rev-vdW-DF2 run on Pt in place of one Si atom in the top plane of the Si/Ti-terminated TiSi(210) surface, axes b < c < a finished: z(Pt) − z(top atoms of clean surface) = 0.10 Å, off-centre displacement of the platinum atom = 0.10 Å, shortest d(Pt–Si) = 2.46 Å, shortest d(Pt–Ti) = 2.56 Å, net Bader charge of Pt = -1.48 e, Δr_max (host atoms) = 0.08 Å
rev-vdW-DF2 run on one platinum atom incorporated substitutionally on the silicon sublattice of tetragonal MoSi2 at 4.5 Å below the Mo/Si-terminated (110) surface finished: z(Pt) − z(top atoms of clean surface) = -4.53 Å, off-centre displacement of the platinum atom = 0.12 Å, shortest d(Pt–Si) = 2.50 Å, shortest d(Pt–Mo) = 2.68 Å, net Bader charge of Pt = -1.17 e, Δr_max (host atoms) = 0.17 Å